Computed values

## wurtzite gallium mononitride in P6$_{3}$mc, #186, substitutional germanium impurity at the gallium site paired with a substitutional iron impurity at the gallium site, charge 0, spin 2, about C1 symmetry, nucleus: Fe with 4 N at 2.02 to 2.10 Å, part of the defect and with the most spin
r2SCAN on HSE06 geometries results
remark: transition-metal guests' couplings missed their lab check; the orbital term is left out, and may be large
isotropic ⁵⁷Fe hyperfine coupling constant A$_{iso}$: -10.2 MHz
⁵⁷Fe dipolar hyperfine parameter A$_{dip}$ (A∥ = A$_{iso}$ + 2A_dip): 5.18 MHz